Computed values

With optB88-vdW//rev-vdW-DF2, we obtain for the reaction H$_{2}$O* + O* → 2 OH* on Ir(211) precovered with 9.1 O per nm² (in-plane cell area 1.09 nm²) (remark: the same calculation in rev-vdW-DF2 missed its lab check on clean surfaces' barriers; the layer rearranges into a higher form than its reference, and a lower one may exist; the layer has a lower arrangement that the search missed; the search may have missed a lower arrangement of the layer) a ΔE‡ from the separately adsorbed reactants of 0.33 eV and a reverse E$_{a}$ relative to isolated adsorbed products of 0.29 eV. Calculations on the reaction Rh(acac)(cod)* + O* → Rh(acac)* + cyclo[CH(O)CH2CH2CHCHCH2CH2CH]* on Rh(211) (acac: acetylacetonate, cod: 1,5-cyclooctadiene) with RPBE//rev-vdW-DF2 (remark: the barrier may be far too high, as the path may not begin at the reactant's lowest pose; only an estimate, as no saddle converged) yield a ΔE‡ from the separately adsorbed reactants of 2.02 eV. With RPBE//rev-vdW-DF2, we obtain for Al(N(CH$_{3}$)$_{2}$)2* + ZrF$_{4}$* → Al(N(CH$_{3}$)$_{2}$)2F* + ZrF$_{3}$* at the Al-terminated D0_23-type ZrAl$_{3}$(110) surface a ΔE‡ from the separately adsorbed reactants of 0.84 eV. With RPBE//rev-vdW-DF2, we obtain for the reaction Ru(acac)2(CO)2* + H* → Ru(acac)(CO)2* + Hacac* on Ru(10-11) (Hacac: acetylacetone (enol), acac: acetylacetonate) (remark: the path may rise further; the barrier may be far too high, as the path may not begin at the reactant's lowest pose; only an estimate, as no saddle converged) a ΔE‡ from the separately adsorbed reactants of 1.54 eV. With rev-vdW-DF2, we obtain for the ALD surface step NH$_{3}$* + Cl* → NH$_{2}$* + HCl* on Mo(321) with 7.2 nm⁻² of preadsorbed Cl (in-plane cell area 1.11 nm²) (remark: this method missed its lab check on clean surfaces' barriers; the barrier may be too high, as the path starts above the reactants' lowest state; the layer rearranges into a higher form than its reference, and a lower one may exist) a ΔE‡ from the separately adsorbed reactants of 1.96 eV and a reverse E$_{a}$ relative to isolated adsorbed products of 0.62 eV. Calculations on the Al(CH3)2Cl + RuF5 → Al(CH3)2ClF + RuF4 reaction with all species adsorbed on Al/Ru-terminated RuAl(110) with optB88-vdW//rev-vdW-DF2 (remark: the same calculation in rev-vdW-DF2 missed its lab check; the path may rise further; only an estimate, as no saddle converged; further bonds break past the saddle) yield a ΔE‡ from the separately adsorbed reactants of 0.34 eV.